[BEEF-vdW] tetragonal HgAuCuSiSe4 (No. 82) (remark: doubtful: the cell and its end members may not have kept one structure): energy of mixing from Cu2HgSiSe4 and Au2HgSiSe4 in the I-42m structure = -0.397 meV/atom